Task: estimate the r²SCAN+D3(BJ) result for ZrTe<sub>2</sub>S (P2<sub>1</sub>/m).
Answer: mean bond length at the S site for 4-fold coordination 2.725 angstrom

Q: What does DFT (r2SCAN) give for AgInSeS (I2<sub>1</sub>2<sub>1</sub>2<sub>1</sub>)?
A: The mean bond length at the S site for 4-fold coordination is 2.520 angstrom.

Q: What does hybrid DFT (HSE06) give for Cd<sub>2</sub>ZnSeSTe (C2)?
A: The mean bond length at the S site for 4-fold coordination is 2.525 angstrom and the mean bond length at the Se site for 4-fold coordination is 2.632 angstrom.

Q: What does hybrid DFT (HSE06) give for Mg<sub>4</sub>Hg<sub>2</sub>Te<sub>5</sub>S (P1)?
A: The mean bond length at the S site for 4-fold coordination is 2.560 angstrom.

Task: estimate the DFT (r2SCAN) result for Mg<sub>2</sub>Cd<sub>2</sub>Zn<sub>2</sub>Se<sub>3</sub>S<sub>3</sub> (P1).
Answer: mean bond length at the S site for 4-fold coordination 2.464 angstrom

Q: What does DFT (r2SCAN) give for Mg<sub>2</sub>Cd<sub>2</sub>Zn<sub>2</sub>Se<sub>5</sub>S (C2)?
A: The mean bond length at the S site for 4-fold coordination is 2.427 angstrom and the mean bond length at the Se site for 4-fold coordination is 2.566 angstrom.